DFT results

When a Ga atom (bonded to 4 O; 3.96 Å from the defect) at interstitial H (charge +1; as a hydroxyl; nearest metals In at 2.4 Å, Zn at 2.5 Å, Zn at 2.6 Å, In at 2.6 Å and Ga at 2.7 Å) in InGaZnO₄ (amorphous) is calculated with LAK on r2SCAN geometries (remark: such values missed their lab check; a learned potential made the glass), the nuclear quadrupole coupling constant C_Q of ⁷¹Ga is -19.4 MHz.